Relaxed structures from a DFT study of SiBr2CH3 adsorbed on Mo/Si-terminated tetragonal MoSi2(110)

They can include metastable forms and reference structures, such as a clean host or a free molecule. Learned potentials proposed many of the starting structures, and made any amorphous part.

A slab (Br2CH3Mo28Si57), relaxed in rev-vdW-DF2 with the first 42 atoms held:
91
Lattice="12.0174 0 0 -6.0044 10.4182 0 0 0 25" pbc="T T F"
Si 10.746 0.245 6
Mo 8.155 0.744 6
Si 5.564 1.243 6
Si 3.021 1.733 6
Mo 0.43 2.232 6
Si 9.857 2.732 6
Si 7.314 3.222 6
Mo 4.723 3.721 6
Si 2.132 4.22 6
Si -0.411 4.71 6
Mo -3.002 5.209 6
Si 6.424 5.708 6
Si 3.881 6.198 6
Mo 1.29 6.697 6
Si -1.301 7.197 6
Si -3.844 7.686 6
Mo 5.583 8.186 6
Si 2.992 8.685 6
Si 0.449 9.175 6
Mo -2.142 9.674 6
Si -4.733 10.173 6
Mo 0 0 8.274
Si 9.426 0.499 8.274
Si 6.884 0.989 8.274
Mo 4.293 1.488 8.274
Si 1.702 1.988 8.274
Si -0.841 2.477 8.274
Mo 8.585 2.977 8.274
Si 5.994 3.476 8.274
Si 3.451 3.966 8.274
Mo 0.86 4.465 8.274
Si -1.731 4.964 8.274
Si 7.744 5.454 8.274
Mo 5.153 5.953 8.274
Si 2.562 6.452 8.274
Si 0.019 6.942 8.274
Mo -2.572 7.441 8.274
Si 6.854 7.941 8.274
Si 4.312 8.431 8.274
Mo 1.721 8.93 8.274
Si -0.871 9.429 8.274
Si -3.413 9.919 8.274
Mo 8.156 0.759 10.538
Si 3.042 1.733 10.541
Mo 0.438 2.231 10.501
Si 9.827 2.744 10.528
Mo 4.723 3.722 10.522
Mo 9.003 5.208 10.51
Mo 1.287 6.672 10.549
Mo 5.585 8.201 10.531
Mo -2.138 9.678 10.511
Si 10.743 0.236 10.574
Si 5.575 1.242 10.574
Si 7.299 3.23 10.582
Si 2.142 4.214 10.568
Si -0.417 4.706 10.558
Si 6.421 5.714 10.57
Si 3.878 6.2 10.584
Si -1.299 7.199 10.572
Si -3.845 7.693 10.565
Si 2.989 8.676 10.577
Si 0.453 9.171 10.574
Si -4.726 10.171 10.576
Si -0.895 2.437 12.635
Mo 4.306 1.498 12.714
Si 1.773 1.996 12.733
Mo 5.153 5.955 12.724
Mo -2.575 7.448 12.716
Mo 1.717 8.916 12.729
Mo 0.024 0.045 12.771
Si 9.38 0.457 12.833
Mo 8.634 2.999 12.771
Si 5.973 3.483 12.843
Mo 0.785 4.362 12.798
Si -1.741 5.029 12.774
Si 7.76 5.478 12.827
Si 6.829 7.929 12.843
Si 4.352 8.421 12.849
Si -0.888 9.444 12.83
Si -3.366 9.921 12.815
Si 6.934 0.99 12.869
Si 3.481 3.966 12.871
Si 2.507 6.424 12.893
Si 0.044 6.933 12.875
Si 0.109 3.476 15.014
Br 0.289 0.932 15.36
Br 9.576 3.243 15.368
C 0.5 3.919 16.803
H 1.585 3.812 16.956
H 0.232 4.975 16.96
H -0.035 3.294 17.531

A slab (Br2CH3Mo28Si57), relaxed in rev-vdW-DF2 with the first 42 atoms held:
91
Lattice="12.0174 0 0 -6.0044 10.4182 0 0 0 25" pbc="T T F"
Si 10.746 0.245 6
Mo 8.155 0.744 6
Si 5.564 1.243 6
Si 3.021 1.733 6
Mo 0.43 2.232 6
Si 9.857 2.732 6
Si 7.314 3.222 6
Mo 4.723 3.721 6
Si 2.132 4.22 6
Si -0.411 4.71 6
Mo -3.002 5.209 6
Si 6.424 5.708 6
Si 3.881 6.198 6
Mo 1.29 6.697 6
Si -1.301 7.197 6
Si -3.844 7.686 6
Mo 5.583 8.186 6
Si 2.992 8.685 6
Si 0.449 9.175 6
Mo -2.142 9.674 6
Si -4.733 10.173 6
Mo 0 0 8.274
Si 9.426 0.499 8.274
Si 6.884 0.989 8.274
Mo 4.293 1.488 8.274
Si 1.702 1.988 8.274
Si -0.841 2.477 8.274
Mo 8.585 2.977 8.274
Si 5.994 3.476 8.274
Si 3.451 3.966 8.274
Mo 0.86 4.465 8.274
Si -1.731 4.964 8.274
Si 7.744 5.454 8.274
Mo 5.153 5.953 8.274
Si 2.562 6.452 8.274
Si 0.019 6.942 8.274
Mo -2.572 7.441 8.274
Si 6.854 7.941 8.274
Si 4.312 8.431 8.274
Mo 1.721 8.93 8.274
Si -0.871 9.429 8.274
Si -3.413 9.919 8.274
Mo 8.161 0.736 10.525
Mo 0.434 2.229 10.514
Mo 4.723 3.711 10.529
Mo -2.999 5.224 10.53
Mo 1.301 6.7 10.523
Mo 5.58 8.188 10.53
Si 0.458 9.172 10.535
Mo -2.163 9.677 10.496
Si 10.741 0.246 10.581
Si 5.562 1.249 10.564
Si 3.014 1.736 10.574
Si 9.86 2.729 10.565
Si 7.319 3.231 10.566
Si 2.141 4.216 10.572
Si -0.408 4.701 10.567
Si 6.424 5.712 10.574
Si 3.88 6.197 10.583
Si -1.304 7.194 10.564
Si -3.852 7.688 10.575
Si 3.004 8.682 10.569
Si -4.741 10.173 10.565
Si -0.892 9.435 12.647
Mo 8.594 2.987 12.715
Mo 0.869 4.447 12.718
Mo 5.156 5.962 12.728
Mo 6.009 10.413 12.726
Si 6.934 1.039 12.793
Mo 4.334 1.453 12.771
Si 1.688 1.966 12.836
Si -0.813 2.463 12.825
Si 5.987 3.517 12.824
Si -1.742 4.938 12.819
Si 7.776 5.457 12.842
Si 0.052 6.875 12.787
Mo -2.518 7.462 12.775
Si 6.84 7.946 12.847
Mo 1.61 8.949 12.787
Si -3.419 9.921 12.807
Si 9.384 0.503 12.88
Si 3.491 3.971 12.851
Si 2.529 6.457 12.884
Si 4.309 8.434 12.86
Si 0.554 9.16 15.038
Br 5.141 0.854 15.378
Br -1.554 7.722 15.373
C 1.162 9.036 16.816
H 1.611 8.041 16.958
H 1.946 9.794 16.967
H 0.365 9.184 17.557
